The band of the Si-H stretch of SiH bonded to three Si (one mode per cell) at the reacting site after the step NH3(g) → NH2* + H* (at the two atoms of one dimer (bare Si and bare Si)) on clean Si(001)-2×1 (2.4 nm² cell) was studied in DFT-PBEsol (remark: the product may have lower forms), where its vibrational frequency in the harmonic approximation equals 2092 cm⁻¹.
Within PBEsol at r2SCAN's lattice, a defect pair of a F interstitial defect and a substitutional C impurity at the O site (F_{i}–C_{O}) in alpha-quartz silicon(IV) oxide (charge +1, C1 symmetry, local vibrational mode: the 2nd highest of 2, an asymmetric Si-C-Si stretch, in a phonon gap) (remark: its lab check passed, but had no case like this) is found to have a vibrational frequency in the harmonic approximation of 945 cm⁻¹.